With PBEsol, we obtain for Co2Mg3 (P-3m1, no. 164) (lattice parameters set to Co2In3 values) a mean NN distance of 2.466 angstrom and a mean distance between the Mg site and its first-shell neighbors of 2.831 angstrom.

With r²SCAN, we obtain for B2Al5As4Bi3 (R3m, no. 160) (lattice parameters set to B2Al5As4Sb3 values) a mean NN distance of 2.395 angstrom and an average distance from the Bi site to its 4 nearest neighbors of 2.523 angstrom.

With r²SCAN, we obtain for BaCrO4 (I41/a) (-1.5% uniaxial strain along [100], other dimensions held) a mean NN distance of 1.837 angstrom, a minimum distance from Cr to its nearest neighbors of 1.654 angstrom and a longest Cr–X distance (X = first-shell neighbor) of 1.656 angstrom.

Calculations on Sr2HfZrSb4 (P2/m) (on the lattice of Ca2HfZrSb4) with r²SCAN yield a mean NN distance of 2.974 angstrom and an average distance from the Sr site to its 6 nearest neighbors of 3.199 angstrom.

Calculations on Cr3Mn (Cmcm, no. 63) (lattice parameters set to Cr3Ru values) with PBEsol yield a mean NN distance of 2.472 angstrom and an average distance from the Mn site to its 14 nearest neighbors of 2.652 angstrom.

With PBEsol, we obtain for NdPt2SiGe (I4mm, no. 107) (shear strain of +3.6% between the [001] and [100] directions) a mean NN distance of 2.568 angstrom, a minimum distance from Si to its nearest neighbors of 2.418 angstrom and a longest Si–X distance (X = first-shell neighbor) of 2.434 angstrom.

With r²SCAN, we obtain for SrAg6Si2 (P4/mmm, no. 123) (lattice parameters set to CaAg6Si2 values) a mean NN distance of 2.659 angstrom and an average distance from the Sr site to its 16 nearest neighbors of 3.306 angstrom.

With r²SCAN, we obtain for TaCr2Mo8 (C2/m) (on the lattice of TaW2Mo8) a mean NN distance of 2.687 angstrom and an average distance from the Cr site to its 8 nearest neighbors of 2.716 angstrom.

Calculations on LiBa4Bi3O12 (Im-3m, no. 229) with HSE06 yield a mean NN distance of 2.248 angstrom, an a-axis length of 8.482 angstrom and an average distance from the Bi site to its 6 nearest neighbors of 2.081 angstrom.

With r²SCAN, we obtain for Co4AuSn5 (P4/mmm, no. 123) (lattice parameters set to Co4AuGa5 values) a mean NN distance of 2.518 angstrom and a mean distance between the Sn site and its first-shell neighbors of 2.494 angstrom.

Calculations on Mo2S2SeTe (P3m1, no. 156) (biaxially strained by -3% in the (0001) plane, cell otherwise fixed) with r2SCAN+D3(BJ) yield a mean NN distance of 2.460 angstrom, a minimum distance from Te to its nearest neighbors of 2.691 angstrom and a longest Te–X distance (X = first-shell neighbor) of 2.691 angstrom.

Calculations on SrCuF6 (C2/m, no. 12) (lattice parameters set to CaCuF6 values) with PBEsol yield a mean NN distance of 1.915 angstrom and an average distance from the Sr site to its 10 nearest neighbors of 2.521 angstrom.

Calculations on Ba2Ag2Zn4GaPb (C2) (-2.4% uniaxial strain along [010], other dimensions held) with r²SCAN yield a mean NN distance of 2.778 angstrom, a minimum distance from Ga to its nearest neighbors of 2.480 angstrom and a longest Ga–X distance (X = first-shell neighbor) of 2.615 angstrom.

Calculations on PtBi2SnO6 (R3, no. 146) (lattice parameters set to PtIn2SnO6 values) with r²SCAN yield a mean NN distance of 2.102 angstrom and an average distance from the Bi site to its 6 nearest neighbors of 2.357 angstrom.

With r²SCAN, we obtain for MgHf2O5 (Cmcm, no. 63) (lattice parameters set to MgNb2O5 values) a mean NN distance of 2.004 angstrom and an average distance from the Hf site to its 5 nearest neighbors of 2.022 angstrom.

Calculations on MnPbSb2O8 (Cmmm, no. 65) (lattice parameters set to MnSnSb2O8 values) with r²SCAN yield a mean NN distance of 1.992 angstrom and an average distance from the Pb site to its 6 nearest neighbors of 2.144 angstrom.

With PBEsol, we obtain for Cr2AgSe4 (Fd-3m, no. 227) (spin arrangement: tetrahedral) a mean NN distance of 2.498 angstrom.

With HSE06, we obtain for greenockite (cadmium monosulfide) (+1% [1-100] uniaxial strain, lateral dimensions fixed) a mean NN distance of 2.558 angstrom, a minimum distance from S to its nearest neighbors of 2.558 angstrom and a longest S–X distance (X = first-shell neighbor) of 2.563 angstrom.

Calculations on YFe4Cu3O12 (Im-3, no. 204) (↑↑↓↓ spin order) with PBEsol yield a mean NN distance of 1.918 angstrom.

With PBEsol, we obtain for Sr2SiCN4 (C2/m, no. 12) (biaxially strained by -2.4% in the (001) plane, cell otherwise fixed) a mean NN distance of 1.686 angstrom, a minimum distance from C to its nearest neighbors of 1.237 angstrom and a longest C–X distance (X = first-shell neighbor) of 1.237 angstrom.

Calculations on Au2GeSe3 (Cmc21, no. 36) (biaxially strained by +1.5% in the (100) plane, cell otherwise fixed) with r2SCAN+D3(BJ) yield a mean NN distance of 2.396 angstrom, a minimum distance from Au to its nearest neighbors of 2.436 angstrom and a longest Au–X distance (X = first-shell neighbor) of 2.443 angstrom.

Calculations on C16H11ClO (P1, no. 1) (biaxially strained by +1% in the (001) plane, cell otherwise fixed) with r2SCAN+D3(BJ) yield a mean NN distance of 1.168 angstrom, a minimum distance from Cl to its nearest neighbors of 1.735 angstrom and a longest Cl–X distance (X = first-shell neighbor) of 1.735 angstrom.

Calculations on RhPdO2 delafossite (-2.4% [0001] uniaxial strain, lateral dimensions fixed) with r²SCAN yield a mean NN distance of 1.974 angstrom, a minimum distance from Pd to its nearest neighbors of 1.961 angstrom and a longest Pd–X distance (X = first-shell neighbor) of 1.961 angstrom.

With r²SCAN, we obtain for Ba3Mg6Pt3Ag2Au (Fmm2, no. 42) (biaxially strained by +3% in the (010) plane, cell otherwise fixed) a mean NN distance of 2.900 angstrom, a minimum distance from Au to its nearest neighbors of 2.870 angstrom and a longest Au–X distance (X = first-shell neighbor) of 3.008 angstrom.